Simulation summary

PET-MAD-S 1.6 (machine-learned potential) run on InGaAsSb in #160, tin replacing arsenic (SnAs), (0001) biaxial strain ε∥ = +1.5% (ordered-cell indexing), 1 of 7 sublattice sites finished: ΔE_sub = 0.71 eV
SCAN run on KNa2AsO4 in #121, tin replacing arsenic (SnAs), site fraction 1/4 (remark: doubtful: it includes the strain energy of another functional's geometry) finished: ΔE_sub = 3.63 eV
r2SCAN+rVV10 run on InGaAlP3 in P3m1, Cd substituting for Ga (site 1 of 2), 1 in 6 (remark: doubtful: it includes the strain energy of another functional's geometry) finished: ΔE_sub = 1.42 eV
r2SCAN run on InGaAl2Sb4 in #1, tin replacing aluminum (SnAl) (site 2 of 2), site fraction 1/8 (remark: doubtful: it includes the strain energy of another functional's geometry) finished: ΔE_sub = 1.07 eV
SevenNet-l3i5 (machine-learned potential) run on LaRu2Al2B in #123, cobalt replacing ruthenium (CoRu), site fraction 1/8 finished: ΔE_sub = 0.41 eV
PET-MAD-S 1.6 (machine-learned potential) run on NbW2SnS8 in #187, phosphorus replacing sulfur (PS) (site 2 of 4), site fraction 1/24 (remark: doubtful: it includes the strain energy of another functional's geometry) finished: ΔE_sub = 1.87 eV
LDA run on NiCu2Li in P4/mmm, Mg substituting for Li, 1 in 8 finished: ΔE_sub = -0.20 eV
SevenNet-0 (machine-learned potential) run on RuCoNiGe6 in P3m1, As substituting for Ge (next to 1 Co, 6 Ge and 3 Ru), 1 in 24 finished: ΔE_sub = -0.27 eV
PET-OMat-S (machine-learned potential) run on Ta2WTiSi4 in #25, molybdenum replacing tantalum (MoTa) (next to 6 Si, 2 Ta and 4 W), site fraction 1/8 finished: ΔE_sub = 0.04 eV
PBEsol run on Cd5ZnS5Se in #3, antimony replacing sulfur (SbS) (site 2 of 3), site fraction 1/10 finished: ΔE_sub = 2.31 eV
r2SCAN run on C in #227, substitutional silicon (SiC), site fraction 1/32 (remark: doubtful) finished: ΔE_sub = 3.91 eV
MACE-MPA-0 (machine-learned potential) run on B2 YZn in Pm-3m, Hg substituting for Zn, 1 in 16 finished: ΔE_sub = -0.25 eV
PBEsol run on TaRe2 in I4/mmm, Nb substituting for Re, 1 in 18 (remark: doubtful) finished: ΔE_sub = -0.82 eV
PBE run on C15 NaAu2, cadmium replacing sodium (CdNa), site fraction 1/8 finished: ΔE_sub = 0.66 eV
PET-MAD-S 1.6 (machine-learned potential) run on InAl2BSb4 in #160, silicon replacing boron (SiB), site fraction 1/4 finished: ΔE_sub = -1.42 eV
LDA run on W3MoS5Se3 in #8, arsenic replacing selenium (AsSe) (site 1 of 3), site fraction 1/6 (remark: doubtful: it includes the strain energy of another functional's geometry) finished: ΔE_sub = 1.42 eV